compound & space group & system & functional & cost of the cheapest exchange of two atoms by a learned potential, in cells that it relaxed and DFT didn't [eV] & height of the lowest other order in the smallest cells, or in any if it lies clearly below the crystal, by a learned potential, in cells that it relaxed and DFT didn't [meV per atom] \\
\hline
Cs$_{2}$KBi & P6$_{3}$/mmc & pair: Cs K & a learned potential & 0.25 & 34 \\